compound; space group; case; measured; theory; remark; result
Ta2PtCoCu2Al2; P-4m2; -; -; HSEsol; -; calculated band gap 0.00 eV
orthorhombic intermetallic Y4ZnGa3; Imm2, #44; -; -; r2SCAN; -; formation energy -0.67 eV/atom
PtAg; P4/nmm; (110) surface, 5.9 Å film; -; r2SCAN+SOC; doubtful: it includes the strain energy of another functional's geometry; surface energy 1.57 J/m2
(010) orthorhombic intermetallic HfIrAl2 surface; Cmcm, #63; 19.1 Å thick; -; HSE06; -; density of states within about 0.2 eV of the Fermi level 0.226 states/eV per atom
antifluorite Mg2Ge; Fm-3m; Sn substituting for Mg, 1 in 32; undoped Mg2Ge (Fm-3m): band gap = 0.53 eV (300 K, indirect); DD-r2SCANH; -; "calculated widest gap near the Fermi level 0.252 eV; calculated gap between filled and empty levels 0.252 eV"
HfSeH2; R-3m; sheet, 1 layer; -; HSE06+D3; -; electron affinity 4.48 eV
monoclinic In2B5N7; Cm, #8; Ga replacing B (Ga_B) (site 4 of 5), on 1 of 15 sublattice sites; -; HSE06; doubtful: it includes the strain energy of another functional's geometry; substitution energy 1.28 eV
(10-10) trigonal cadmium cobalt fluoride CdCo2F6 surface; P-31m, #162; 13.4 Å thick; -; HISS; -; largest spin moment on one atom 2.752 μB
monoclinic copper antimonide Cu5Sb; C2/m, #12; -; -; SevenNet-0 (machine-learned potential); -; "shear modulus (Hill average) 25.29 GPa; Young's modulus (Hill average) 71.05 GPa; Poisson's ratio (Hill average) 0.405; longitudinal speed of sound in a polycrystal 4.208 km/s; transverse speed of sound in a polycrystal 1.684 km/s; elastic Debye temperature 237.7 K"
Li; -; (0001) film, about 15 Å thick, with Mn for the outermost Li; -; TASK; -; magnetic moment 1.54 μB/atom
(100) monoclinic lutetium sesquioxide surface; -; 17.9 Å thick; -; HISS; -; ionization potential 6.85 eV
cubic intermetallic IrRhZnGa; F-43m, #216; Pd replacing Ir (Pd_Ir), 25% Pd doping; -; HSE06; -; density of states within about 0.4 eV of the Fermi level 0.169 states/eV per atom
(101) tetragonal ordered Ba2.5Ca0.5Mg2 surface; P4/mmm, #123; 8.4 Å thick; -; r2SCAN; doubtful; density of states within about 0.2 eV of the Fermi level 1.213 states/eV per atom
bcc wolfram; -; Al substitutional (Al_W), on 1 of 32 sublattice sites; -; r2SCAN+SOC; -; substitution energy -0.01 eV
tetragonal intermetallic Mo3Pt2Cu3; P-4m2, #115; Ga replacing Pt (Ga_Pt) (next to 8 Cu and 4 Mo), on 1 of 8 sublattice sites; -; r2SCAN; -; substitution energy 0.71 eV
(110) tetragonal lanthanum cobalt palladium phosphide LaCoPdP2 surface; P4/nmm, #129; 8.2 Å thick; -; HSE06; -; calculated band gap 0.00 eV